Calculated properties

Within r2SCAN, BaAgP (space group P63/mmc) is found to have a formation energy per atom of -0.89 eV atom⁻¹.

Within r2SCAN, HfVS2Se2 (space group C2/m) (remark: doubtful: it includes the strain energy of another functional's geometry) is found to have a formation energy per atom of -1.27 eV atom⁻¹.

NaLiAu2Pb2Te4 (space group P2) (-1% uniaxial strain along [100]) was studied in PBEsol (remark: without LO-TO splitting), where its ω_max(Γ) equals 268 1/cm.

Ti3AuAl2 (space group P4/mmm) was studied in HSE06, where its lowest ω_opt(Γ) (< 0 if imaginary) equals 88.93 1/cm.

Within MS-PBEl, NbIrCo (space group P63/mmc) (+1.2% uniaxial strain along [11-20]) is found to have a mean atomic volume of 13.7 Å3/atom.

AlHfPd2 (space group P4/mmm) was studied in PBEsol (remark: without LO-TO splitting), where its ω_max(Γ) equals 282 1/cm.

Within PBEsol, AgMnO2 (space group C2/m) (remark: not the ground state; without LO-TO splitting) is found to have an ω_max(Γ) of 591 1/cm.

MgPtPdGa (space group Pmmm) was studied in HSE06 (remark: doubtful: it includes the strain energy of another functional's geometry), where its formation energy per atom equals -0.88 eV atom⁻¹.